Crystal & Symmetry & Case & Method & Mean distance to the nearest neighbour [Å] & Height between the outermost atoms [Å] & Mean spacing of the layers [Å] \\
\hline
rhombohedral Sc2 Te3 & R3̄m, rhombohedral & nanosheet, 2 layers & PBE+D3(BJ) & 2.861 & 16.87 & 9.961 \\